amorphous SiO2 with 4.1 F per nm², etch step (*O)3SiF + HF(g) + HF(g) → (*O)2SiF2 + *OH + HF(g) (HF breaking the Si-O back bond, with a second HF as the proton's relay), at the Si that starts bonded to F at 1.56, O at 1.61, O at 1.62 and O at 1.64 Å, whose 1.64 Å bond breaks, 1.45 nm² cell by r2SCAN+rVV10 (remark: one patch of a glass that a learned potential made; one site of one small amorphous model; the surface is metastable, as it has a lower form) => TS imaginary frequency (lower bound) 610 1/cm